Computed values

When cubic PbSe(111) grown on rhombohedral InGaZnO4(11-20) is calculated with r2SCAN+rVV10, the work of separation is 0.56 J/m², the shortest distance across is 2.32 Å and the interface dipole is -0.64 eV.